crystal	space group	system	functional	remark	result
rhombohedral AlTi$_{5}$HfC$_{3}$	R3m	neutral Al antisite on the C site ($\mathrm{Al_{C}}$) (site 1 of 3), 40-atom simulation cell	PBEsol	-	electronic DOS in a window of about ±0.4 eV centered on the Fermi energy 0.577 states/eV per atom
trigonal Zn$_{3}$AuRhIrZr$_{3}$	P3	-	HSE06	-	electronic DOS in a window of about ±0.4 eV centered on the Fermi energy 0.494 states/eV per atom
rock-salt HfN	Fm-3m	-	r2SCAN	-	electronic DOS in a window of about ±0.4 eV centered on the Fermi energy 0.287 states/eV per atom
orthorhombic Sn$_{4}$CuPd	Fmmm	neutral Cu antisite on the Sn site ($\mathrm{Cu_{Sn}}$), 24-atom simulation cell	HSE06	-	electronic DOS in a window of about ±0.4 eV centered on the Fermi energy 0.348 states/eV per atom
orthorhombic TaBa$_{5}$N$_{4}$F$_{2}$	Amm2	-	r2SCAN	-	electronic DOS in a window of about ±0.4 eV centered on the Fermi energy 0.196 states/eV per atom
Ca4RhPd3	P4/mmm	neutral Ca vacancy, 32-atom cell	HSE06	-	electronic DOS in a window of about ±0.4 eV centered on the Fermi energy 0.329 states/eV per atom
tetragonal Al$_{2}$CuPt$_{2}$Ru	P-4m2	neutral Cu antisite on the Pt site ($\mathrm{Cu_{Pt}}$), 24-atom simulation cell	vdW-DF2	-	electronic DOS in a window of about ±0.4 eV centered on the Fermi energy 0.673 states/eV per atom
CoRh15Al16	Fm-3m	-	optB88-vdW	-	electronic DOS in a window of about ±0.4 eV centered on the Fermi energy 0.354 states/eV per atom
FeAl	Pm-3m	Hg substituting for Al, 25% Hg	vdW-DF-cx+SOC	doubtful: the result may owe much to the strain of another method's geometry	electronic DOS in a window of about ±0.4 eV centered on the Fermi energy 1.267 states/eV per atom; total spin moment m$_{s}$ of the cell 4.274 Bohr magnetons; highest spin magnetic moment among all atomic sites 1.169 Bohr magnetons
MgV2O4	I41/amd	W substituting for V, 1 in 8	TASK	-	electronic DOS in a window of about ±0.4 eV centered on the Fermi energy 0.424 states/eV per atom; spin polarisation of the electronic states near the Fermi level 11.81 %; total spin moment m$_{s}$ of the cell 3.771 Bohr magnetons; highest spin magnetic moment among all atomic sites 2.249 Bohr magnetons
tetragonal Ni$_{2}$PtFe$_{2}$Mn	P4mm	neutral Fe antisite on the Mn site ($\mathrm{Fe_{Mn}}$), 54-atom simulation cell	PBEsol	not the ground state	electronic DOS in a window of about ±0.4 eV centered on the Fermi energy 0.983 states/eV per atom; spin polarisation of the electronic states near the Fermi level -29.64 %; total spin moment m$_{s}$ of the cell 92.82 Bohr magnetons; highest spin magnetic moment among all atomic sites 3.252 Bohr magnetons
rhombohedral Al$_{3}$Cu	R-3m	substitutional Hg impurity at the Al site ($\mathrm{Hg_{Al}}$) (site 1 of 4), substitution level 1/24	r2SCAN+SOC	-	electronic DOS in a window of about ±0.4 eV centered on the Fermi energy 0.346 states/eV per atom
L12 FeNi$_{3}$	Pm-3m	substitutional Ta impurity at the Fe site ($\mathrm{Ta_{Fe}}$), substitution level 1/8	mBEEF	-	electronic DOS in a window of about ±0.4 eV centered on the Fermi energy 0.572 states/eV per atom; spin polarisation of the electronic states near the Fermi level -52.13 %; total spin moment m$_{s}$ of the cell 37.85 Bohr magnetons; highest spin magnetic moment among all atomic sites 3.271 Bohr magnetons
trigonal Ir$_{2}$ScBa$_{3}$O$_{9}$	P-3m1	substitutional K impurity at the Ba site ($\mathrm{K_{Ba}}$) (site 1 of 2), substitution level 1/6	PBEsol	-	electronic DOS in a window of about ±0.4 eV centered on the Fermi energy 0.596 states/eV per atom; total spin moment m$_{s}$ of the cell 0.003 Bohr magnetons; highest spin magnetic moment among all atomic sites 0.001 Bohr magnetons
monoclinic IrNb$_{2}$Si$_{2}$	C2/m	-	HSE06	-	electronic DOS in a window of about ±0.4 eV centered on the Fermi energy 0.335 states/eV per atom
MoSi2-type PdTi$_{2}$	-	substitutional Mo impurity at the Pd site ($\mathrm{Mo_{Pd}}$), substitution level 1/9	r2SCAN	-	electronic DOS in a window of about ±0.4 eV centered on the Fermi energy 0.737 states/eV per atom
trigonal Ti$_{2}$NbSi$_{2}$C$_{5}$	P3m1	substitutional Sb impurity at the Si site ($\mathrm{Sb_{Si}}$) (site 1 of 2), substitution level 1/8	TASK	-	electronic DOS in a window of about ±0.4 eV centered on the Fermi energy 0.317 states/eV per atom
NiHfAs2	Pnma	-	LDA	-	electronic DOS in a window of about ±0.4 eV centered on the Fermi energy 0.498 states/eV per atom
AgCuAl6	Fm-3m	neutral O interstitial, 32-atom cell	WC	-	electronic DOS in a window of about ±0.4 eV centered on the Fermi energy 0.352 states/eV per atom
cubic Zn$_{2}$AgLa	Fm-3m	substitutional Sn impurity at the Zn site ($\mathrm{Sn_{Zn}}$), substitution level 1/16	r2SCAN+SOC	-	electronic DOS in a window of about ±0.4 eV centered on the Fermi energy 0.417 states/eV per atom
SrCo2Ga2	I4/mmm	neutral Co-on-Ga antisite, 25-atom cell	BLYP	-	electronic DOS in a window of about ±0.4 eV centered on the Fermi energy 0.863 states/eV per atom; spin polarisation of the electronic states near the Fermi level -20.87 %; total spin moment m$_{s}$ of the cell 3.813 Bohr magnetons; highest spin magnetic moment among all atomic sites 1.374 Bohr magnetons
orthorhombic Pd$_{13}$Pt$_{3}$	Amm2	neutral Pt antisite on the Pd site ($\mathrm{Pt_{Pd}}$) (site 7 of 7), 32-atom simulation cell	r2SCAN+D3(BJ)	-	electronic DOS in a window of about ±0.4 eV centered on the Fermi energy 1.603 states/eV per atom
L11 CuPt	-	-	MS0	-	electronic DOS in a window of about ±0.4 eV centered on the Fermi energy 0.573 states/eV per atom
hexagonal MoNbSe$_{2}$Te$_{2}$	P-6m2	substitutional Fe impurity at the Nb site ($\mathrm{Fe_{Nb}}$), substitution level 1/4	r2SCAN	doubtful: a missing or small moment may come from starting with too little spin, or none	electronic DOS in a window of about ±0.4 eV centered on the Fermi energy 0.407 states/eV per atom